Computed values

tetragonal PbTiO3 (space group No. 99), potassium interstitial | DD-RSH-CAM (remark: a lower state may be missing; this method missed its lab check) | (1+/0) donor level above the valence band: 2.81 eV | (1+/0) donor level below the conduction band: 1.05 eV